Calculated properties

Compound	Case	Theory	Remark	net growth per cycle (GPC) of Mo at 100 °C [atoms/nm²]	net growth per cycle (GPC) of Mo at 200 °C [atoms/nm²]
thermal-mode ALD Mo on Mo(111) (precursor: MoO2Cl2, co-reactant: H2)	doses: 10 Pa for 2 s then 100 Pa for 10 s, with 5 s purges	a mean-field microkinetic model on optB88-vdW//rev-vdW-DF2 (worse than guessing on published processes)	this model missed its lab check; no growth of Mo; that may be false, as this functional puts deposition too far uphill	0.00	0.00